HISS run on (001) TiMnO4 surface (space group P2/c), 4.9 Å thick film (remark: not the ground state) finished: magnetic moment per atom = 0.50 μ_B/atom
WC run on (001) Cr3Rh4 surface (space group C2/m), 11.6 Å thick film finished: calculated bandgap = 0.00 eV
SCAN run on Mg3Cd3S5Se (space group Pm), neutral Cd-on-Mg antisite (Cd_Mg) (site 2 of 3), 24-atom host supercell, chemical potentials taken from the elemental phases (remark: doubtful: it includes the strain energy of another functional's geometry) finished: energy of formation = 1.75 eV
HISS run on TaV4Ga3 (space group Immm) finished: D(E) averaged from about 0.2 eV below to about 0.2 eV above EF = 0.346 states/eV per atom